Crystal; Space group; System; Method; Calculated band gap [eV]
Ni3CuCo6Ru6; Fmm2, #42; -; DFT (PBEsol); 0.00
Sn2IrRhBa; P4/nmm, #129; -; DFT (PBEsol); 0.00
PdCo3SiGe3; Cm; -; GAM; 0.00
GaPd2SrSi (100) surface; P4/nmm, #129; 8.6 Å film; DFT (PBEsol); 0.00